DFT results

| formula | symmetry | system | theory | remark | log₁₀ c$_{v}$ for 50% Br trapping at 100 °C (c$_{v}$ in vacancies per host atom) | log₁₀ c$_{v}$ for 50% Br trapping at 400 °C (c$_{v}$ in vacancies per host atom) | log₁₀ c$_{v}$ for 50% Br trapping at 800 °C (c$_{v}$ in vacancies per host atom) |
|---|---|---|---|---|---|---|---|
| OsAl | Pm-3m | Br trapped at a vacancy of Os | RPBE on rescaled r2SCAN geometries | not checked against measurements; the small cell strains the interstitial, raising its energy | -78.3 | -43.8 | -27.9 |
| Al1 Rh1 | Pm$\bar{3}$m | one Br atom captured by the Al monovacancy | r2SCAN+rVV10 on rescaled r2SCAN geometries | not checked against measurements; the small cell strains the interstitial, raising its energy | -80.3 | -44.5 | -27.9 |